Computed values

FeSi₂ (No. 225), (001) biaxial strain, ε = +1.2%
functional: PET-OMat-S (machine-learned potential)
energy relative to the unstrained cell: 1.560 meV/atom
mean in-plane stress, positive in tension: 1.734 GPa